Calculations on the Ba_La defect in IrLa (space group P63/mmc) (1 in 16) with PET-MAD-S 1.6 (machine-learned potential) yield a substitution energy of 1.72 eV. Calculations on the Zr_Cd defect in wurtzite-stannite CdCu2SiS4 (1 in 4) with MS-PBEl (remark: doubtful: it includes the strain energy of another functional's geometry) yield a substitution energy of 0.21 eV. With r2SCAN meta-GGA, we obtain for Se substituting for Te in La5InTe4 (space group I4/m) (1 in 16) a substitution energy of -0.63 eV. Calculations on the Sn_Se defect (site 2 of 3) in wurtz-stannite CdCu2SiSe4 (1 in 16) with r2SCAN meta-GGA yield a substitution energy of 2.50 eV. Calculations on Te substituting for Zn in Cu2ZnSnS4 (space group I-4) (1 in 4) with DFT-LDA (remark: doubtful: it includes the strain energy of another functional's geometry) yield a substitution energy of 3.64 eV. Calculations on the Au_Co defect in Pd3CoSi4 (space group Pm) (1 in 4) with HSE06 hybrid DFT (remark: doubtful: it includes the strain energy of another functional's geometry) yield a substitution energy of 1.20 eV. Calculations on the Cl_Te defect in ordered ScTe0.5Se0.5 (space group P63/mmc) (1 in 8) with r2SCAN meta-GGA yield a substitution energy of 0.30 eV. With r2SCAN meta-GGA, we obtain for Zn substituting for Pd (next to 2 Mo and 10 Pd) in MoPd7 (space group Fmmm) (1 in 28) a substitution energy of -0.56 eV. Calculations on the Ge_Sb defect in Co3La3Sb (space group P63/m) (1 in 4) with r²SCAN+rVV10 (remark: doubtful: the cells may differ in a second way, such as a distortion that only some of them made, so their differences needn't come from the stated change) yield a substitution energy of 0.93 eV. With PET-OMat-S (machine-learned potential), we obtain for the Sc_Ta defect in MAX-phase GaTa2C (1 in 16) a substitution energy of -0.62 eV. Calculations on Bi substituting for Se (site 1 of 9) in Hf3Zr2SSe9 (space group P3m1) (1 in 36) with r²SCAN+D3(BJ) yield a substitution energy of 2.85 eV. Calculations on Mn substituting for Fe in Fe3Te8 (space group R-3) (1 in 9) with r2SCAN meta-GGA yield a substitution energy of -0.94 eV.